Simulation summary

formula  space group  case  functional  remark  result
silicon carbide  P63mc  Na occupying an interstitial site at a (3,1)-type single Shockley fault lying in the (0001) plane, 4H polytype, Zhdanov symbol read towards the Si-terminated face, charge state q = +1  PBEsol on rescaled r2SCAN geometries (VASP)  not checked against measurements; uncertain by about 0.005 eV from the potential step across the fault  ΔE_seg (most stable site in or adjacent to the polar fault vs. the side where the guest is lower in energy, < 0 if bound) 0.007 eV
copper  Fm-3m  chlorine on the copper sublattice at the γus configuration for (110) slip by 1/2[1-10]  RPBE on r2SCAN geometries  not checked against measurements  segregation energy at the site closest to the fault plane (negative = bound) -0.625 eV
ruthenium metal  Fm-3m  Pb_Ru at the ISF on the (111) plane  RPBE on rescaled r2SCAN geometries (VASP)  not checked against measurements; the reference site may not be converged  segregation energy at the site closest to the fault plane (negative = bound) 0.964 eV; E_seg at the most stable site near the fault, negative for binding -0.068 eV
Ti substituting for one Co atom at a depth of 0.1 Å in Co/Si-terminated CoSi(100)  -  -  rev-vdW-DF2  this method missed its lab check on pure metals  seg. energy (ref. like site at depth 4.3 Å, negative favors this site) -1.04 eV